Pt3Au2, (0001) slab, about 12 Å thick ({111} on the underlying cubic axes), with Cu for the outermost Pt / LDA / work function: 4.99 eV
monoclinic WSnS2Te2 in Cm, isolated sheet, 1 layer / rVV10 (remark: doubtful) / work function: 5.30 eV
cubic HfZrMoZn (110) in F-43m, 9.3 Å film / optB86b-vdW / work function: 4.33 eV
MnV2S6 in C2/m, sheet, 1 layer / rVV10 (remark: doubtful) / work function: 5.67 eV
tetragonal MgLa2Y (100) in I-4m2, 12.3 Å film / HISS / work function: 2.88 eV
tetragonal ordered W0.625Mo0.375 (110) in P4/mmm, 8.9 Å film / HSE12s / work function: 4.86 eV
rhombohedral BaBiO3 (10-10) in R-3, 5.3 Å film / AM05 / work function: 4.49 eV
monoclinic RuTlOCl4 in C2/m, isolated sheet, 1 layer / HSE06 / work function: 7.03 eV
orthorhombic MgY3Ir3Zn2 (010) in Amm2, 6.1 Å film / r²SCAN+SOC / work function: 3.08 eV
orthorhombic Ca6AgGa5 (010) in Cmmm, 15.3 Å film / r²SCAN / work function: 3.19 eV
orthorhombic Ca2AgIn (110) in Pmma, 9.1 Å film / WC / work function: 3.09 eV
monoclinic BiTeSe4 in P2/m, isolated sheet, 1 layer / rVV10 / work function: 5.87 eV
tetragonal Rh4InSn6 (001) in I-42m, 4.8 Å film / HISS / work function: 4.78 eV
tetragonal Sr2FeMoO6 (100) in I4/m, 8.3 Å film / PBEsol / work function: 4.08 eV
hexagonal Nb2BAs (11-20) in P63/mmc, 8.4 Å film / r²SCAN / work function: 4.13 eV
tetragonal KRh2P2 (101) in I4/mmm, 3.7 Å film / r²SCAN+SOC (remark: doubtful) / work function: 4.23 eV
tetragonal Y3Ru2Zn (110) in P4/mmm, 9.6 Å film / LDA / work function: 3.22 eV
trigonal Nb5Mo4 (0001) in P-3m1, 8.3 Å film / HSE12 / work function: 3.79 eV
trigonal Rh2NiIn3 (10-10) in P-3m1, 7.8 Å film / WC / work function: 4.29 eV
hexagonal Mn3N (11-20) in P-6m2, 7.7 Å film / PBEsol (remark: doubtful) / work function: 4.13 eV
NbMoRuC in P-6m2, (11-20) surface, 7.5 Å film / r²SCAN / work function: 3.96 eV
orthorhombic Rb2Ni3S4 (110) in Fmmm, 7.5 Å film / WC / work function: 3.65 eV
Y2AuAg3 in P4mm, (110) surface, 10.4 Å film / SOGGA / work function: 3.62 eV
Mg5In2Sn2, (001) slab, about 12 Å thick (on the ordered crystal's own axes), with Ga for the outermost In / HISS / work function: 3.77 eV